Computed values

When a free-standing (001) nanofilm (thickness 2.95 nm) of niobium arsenide (I41md) (thickness: 20 atomic layers, termination: asymmetric (Nb on top), top-side adsorbate: ordered N at 8.3 atoms/nm², temperature: 300 K, transport axis: in-plane <100> with the lower conductance) is calculated with r2SCAN meta-GGA (remark: not checked against measurements), the ballistic conductance per unit width is 7.12 G₀/nm, the conductance per unit cross-section in the ballistic limit is 0.187 ×10¹⁵ S/m², the bulk-normalized ballistic conductance per area is 3.71 and the ratio of electrical conductivity to that of the bulk for a common constant relaxation time is 2.95.
We ran RPBE on rescaled r2SCAN geometries on a free-standing (11-20) nanofilm (thickness 0.41 nm) of Cu2Al3 (P-3m1) (conduction along [0001] at 300 K, 2 atomic planes thick) (remark: not checked against measurements) and found that its ballistic electrical conductance per unit width with a rigid -0.2 eV shift of the Fermi level is 3.49 G₀/nm, its ballistic electrical conductance per unit width with a rigid -0.1 eV shift of the Fermi level is 3.55 G₀/nm, its ballistic electrical conductance per unit width with a rigid +0.1 eV shift of the Fermi level is 3.64 G₀/nm and its ballistic electrical conductance per unit width with a rigid +0.2 eV shift of the Fermi level is 3.58 G₀/nm.